{"formula": "Ba6Nb2O11", "sg": "P1, no. 1", "case": "electrons", "xc": "r2SCAN + SOC", "Seebeck coefficient at 600 K (doping 1e+18 per cm³) [μV/K]": -705, "Seebeck coefficient at 600 K (doping 1e+19 per cm³) [μV/K]": -507, "Seebeck coefficient at 600 K (doping 1e+20 per cm³) [μV/K]": -310, "Seebeck coefficient at 600 K (doping 1e+21 per cm³) [μV/K]": -121}
{"formula": "a-N57.14Si42.86", "case": "Os_Si defect, arithmetic mean over sites", "xc": "HSE06", "remark": "this method missed its lab check in oxides; a learned potential made the glass", "vertical level above valence band (charge +2 to +1) [eV]": 0.61, "vertical level below conduction band (charge +2 to +1) [eV]": 3.62, "vertical level above valence band (charge +1 to 0) [eV]": 1.66, "vertical level below conduction band (charge +1 to 0) [eV]": 2.55, "vertical level above valence band (charge 0 to +1) [eV]": 0.28, "vertical level below conduction band (charge 0 to +1) [eV]": 3.93}
{"formula": "CoNi2Rh", "sg": "Ama2, no. 40", "xc": "r2SCAN + SOC", "magnetic anisotropy constant [MJ/m³]": 0.12, "magnetic anisotropy energy [meV per magnetic atom]": 0.012}
{"formula": "chromium(110)/α-cristobalite-type silica(111) interface", "xc": "r2SCAN+rVV10 with HSE06 band edges", "electron barrier [eV]": 2.98, "lab value": "Cr on SiO2 (amorphous): Schottky barrier for electrons = 3.28 eV (film, SiO2 electron affinity taken as 0.9 eV, C-V)"}
{"formula": "BC8 Si", "case": "T/K = 600", "xc": "r2SCAN", "frequency below which heat is carried in 100 nm grains (50%) [cm-1]": 124, "frequency below which heat is carried in 100 nm grains (90%) [cm-1]": 318}
{"formula": "Rb2CmF6", "sg": "P-62m, no. 189", "xc": "r2SCAN shifted to the HSE06 gap", "refractive index at 589 nm": 1.40}
{"formula": "Mg3VO4", "sg": "P2/c, no. 13", "xc": "r2SCAN + SOC", "magnetic anisotropy constant [MJ/m³]": 0.0090, "magnetic anisotropy energy [meV per magnetic atom]": 0.0043}
{"formula": "Y2FeAl3", "sg": "P6_3/mmc, no. 194", "xc": "r2SCAN + SOC", "magnetic anisotropy constant [MJ/m³]": 0.091, "magnetic anisotropy energy [meV per magnetic atom]": 0.066}
{"formula": "FeRh6Zn", "sg": "P4/mmm", "xc": "r2SCAN + SOC", "magnetic anisotropy constant [MJ/m³]": 0.45, "magnetic anisotropy energy [meV per magnetic atom]": 0.31}
{"formula": "monoclinic SiAs", "xc": "r2SCAN+rVV10 and r2SCAN", "hole polaron mass [m_e]": 0.69}
{"formula": "HgZnS2", "sg": "Pmn2_1, no. 31", "xc": "r2SCAN", "field gradient Vzz (Hg) [×10²¹ V/m²]": -4.42, "field gradient's asymmetry (Hg)": 0.89, "quadrupole coupling size (Hg) [MHz]": 41.4, "highest NQR line (Hg) [MHz]": 23.3}
{"formula": "NiPtAu2Sn6", "sg": "P2_1/c, no. 14", "case": "197Au Mössbauer spectrum", "xc": "r2SCAN", "quadrupole splitting (Au) [mm/s]": 1.89, "field gradient Vzz (Au) [×10²¹ V/m²]": 16.4, "field gradient's asymmetry (Au)": 0.74}
{"formula": "Mg4CdSe5", "sg": "P3m1, no. 156", "case": "holes", "xc": "HSE06 + SOC", "highest power factor over relaxation time (with a coefficient of at least 100 microvolt per K, 300 K) [×10¹⁰ W/(m K² s)]": 1.4, "highest power factor over relaxation time (with a coefficient of at least 100 microvolt per K, 600 K) [×10¹⁰ W/(m K² s)]": 6.0}
{"formula": "Ti2NbAu", "sg": "P4/mmm, no. 123", "case": "197Au Mössbauer spectrum", "xc": "r2SCAN", "quadrupole splitting (Au) [mm/s]": -3.13, "field gradient Vzz (Au) [×10²¹ V/m²]": -29.5, "field gradient's asymmetry (Au)": 0.00}
{"formula": "TiTa3Nb", "sg": "C2/m", "xc": "r2SCAN", "elastic constant (C15) [GPa]": 1.3, "elastic constant (C25) [GPa]": -4.7}
{"formula": "a-Al25Si12.5O62.5 (at.%)", "case": "Cr_Si defect", "xc": "HSE06", "remark": "this method failed its lab check; a learned potential made the glass; HSE06 spreads holes too much in silica; the carrier often lies away from the defect", "standard deviation over sites of the transition level above valence band (+2/+1) [eV]": 0.40}
{"formula": "zinc blende GaAs", "case": "Pt_i defect", "xc": "HSE06", "remark": "further charges may be stable", "transition level above valence band (+1/0) [eV]": 0.22, "transition level below conduction band (+1/0) [eV]": 1.13}
{"formula": "Mg3MnCl8", "sg": "R-3m", "xc": "r2SCAN + SOC", "orbital moments (spins along [−0.62 0.62 1], Mn) [μB]": 0.005, "orbital moments (spins along [110], Mn) [μB]": 0.005}
{"formula": "Ni6Pd2Pt", "sg": "P4_2/mnm, no. 136", "xc": "r2SCAN", "field gradient Vzz (Pt) [×10²¹ V/m²]": 4.12, "field gradient's asymmetry (Pt)": 0.27}
{"formula": "Gd2SiBr2", "sg": "P-3m1, no. 164", "xc": "r2SCAN + SOC", "orbital moments (spins along a, Gd) [μB]": 0.011, "orbital moments (spins along [0.18 0.36 1], Gd) [μB]": 0.010}
{"formula": "Ca3Ni6Si2", "sg": "Im-3m, no. 229", "xc": "r2SCAN", "volume [Å³ per atom]": 15}
{"formula": "La8CoRhIr2", "sg": "P2/m", "xc": "r2SCAN", "field gradient Vzz (Ir) [×10²¹ V/m²]": -18.2, "field gradient's asymmetry (Ir)": 0.60, "quadrupole coupling size (Ir) [MHz]": 360, "highest NQR line (Ir) [MHz]": 191}
{"formula": "LaMgIr2Ga2", "sg": "P-3m1, no. 164", "case": "193Ir Mössbauer spectrum", "xc": "r2SCAN", "quadrupole splitting (Ir) [mm/s]": 2.55, "field gradient Vzz (Ir) [×10²¹ V/m²]": 16.5, "field gradient's asymmetry (Ir)": 0.00}
{"formula": "TiNiPt2", "sg": "I4/mmm", "xc": "r2SCAN", "field gradient Vzz (Pt) [×10²¹ V/m²]": 11.4, "field gradient's asymmetry (Pt)": 0.00}
{"formula": "CaAuIn3", "sg": "P2_1/m, no. 11", "xc": "r2SCAN", "quadrupole coupling size (Au) [MHz]": 170, "highest NQR line (Au) [MHz]": 92.8}
{"formula": "Nb3Ru2Au", "sg": "P4/mmm, no. 123", "xc": "r2SCAN", "quadrupole coupling size (Au) [MHz]": 142, "highest NQR line (Au) [MHz]": 70.8}
{"formula": "FeIrP", "sg": "F-43m, no. 216", "case": "193Ir Mössbauer spectrum", "xc": "r2SCAN", "quadrupole splitting (Ir) [mm/s]": -0.06, "field gradient Vzz (Ir) [×10²¹ V/m²]": -0.42, "field gradient's asymmetry (Ir)": 0.00}
{"formula": "C16H20MnN8O6", "sg": "P-1, no. 2", "xc": "r2SCAN+rVV10 shifted to the HSE06 gap", "onset of direct absorption at 10 per μm [eV]": 5.00}
{"formula": "cubic lead telluride (110)/cubic potassium magnesium hydride (110) heterostructure", "xc": "r2SCAN+rVV10 with HSE06 band edges", "remark": "this method missed its lab check", "conduction offset (film less substrate) [eV]": -1.57}
{"formula": "interface of germanium with GeSn (Sn content 12.5%) (substrate: Ge(001))", "xc": "HSE06 + SOC", "remark": "the electron barrier from the first layer into the second missed its lab check", "electron barrier from the first layer into the second [eV]": -0.029, "hole barrier from the first layer into the second [eV]": -0.225, "theoretical second layer's gap [eV]": 0.461}
{"formula": "SrGaSbO", "sg": "P6_3mc, no. 186", "xc": "r2SCAN + SOC", "undoped Seebeck coefficient (600 K) [μV/K]": 28}
{"formula": "ZnInAsSe", "sg": "R3m", "xc": "r2SCAN+rVV10", "rms displacement at 298 K (Se, c) [Å]": 0.106, "rms displacement at 298 K (Se, perpendicular to c) [Å]": 0.105}